compound	space group	case	method	remark	total magnetic moment per atom [Bohr magnetons per atom]
Rb2RhF6	P-3m1	-	WC	-	0.11
rhombohedral Zr<sub>6</sub>Fe<sub>7</sub>	R-3m	(10-11) face, 4.2 Å thick film	GGA-PBEsol	-	0.80
orthorhombic La<sub>3</sub>Mn<sub>4</sub>Sn<sub>4</sub>	Immm	-	GGA-PBEsol	not the ground state	1.31
trigonal CoPdNi<sub>2</sub>	P3m1	(11-20) face, 5.1 Å thick film	r²SCAN	-	0.99
monoclinic Y<sub>2</sub>V<sub>2</sub>O<sub>7</sub>	C2/m	-	GGA-PBEsol	-	0.18
Fe2PdNi6	C2/m	-	HSE	-	1.27
inverse trirutile WV<sub>2</sub>O<sub>6</sub>	-	-	r²SCAN	-	0.44
HfTiNbMn3	I4/mmm	-	BEEF-vdW	-	0.18
hexagonal VSn<sub>2</sub>	P6<sub>4</sub>22	(0001) face, 4.9 Å thick film	GGA-PBEsol	-	0.94
Ti3In2	-	(10-11) film, about 8 Å thick ({411} on the underlying cubic axes)	r²SCAN	-	0.65
rhombohedral ZrNbFe<sub>3</sub>Co	R3m	-	mBEEF	not the ground state; doubtful	0.79
Co3Cu5	Fmmm	-	rMS-RPBEl	-	0.67